Computed values

- α-Al2O3 [R-3c], Ge on Al's site next to a vacancy of Al, charge +1, spin 3/2, about C3 symmetry, nucleus: Al with 6 O at 1.82 to 2.00 Å, 1.93 Å from the atom with the most spin, mean of 3 alike: r2SCAN on HSE06 geometries (remark: a state with opposed spins is lower; the ground state is unsure) e²qQ/h of ²⁷Al 3.38 MHz, spin density integrated over the atom's Voronoi cell -0.006 electrons
- wurtzite AlN [P63mc], Cl on N's site, charge -1, spin 1/2, about Cs symmetry, nucleus: Al with 4 N at 1.92 to 2.03 Å, 2.69 Å from the atom with the most spin: HSE06 (remark: the sign means little, as η is near 1) e²qQ/h of ²⁷Al -2.07 MHz, EFG asymmetry (Vxx − Vyy)/Vzz 0.97